DFT results

As$_{3}$CuMn$_{3}$Ra$_{2}$Te (P4/nmm, No. 129); HSE06; calculated least direct gap: 1.00 eV; calculated band gap with spin-orbit coupling: 0.83 eV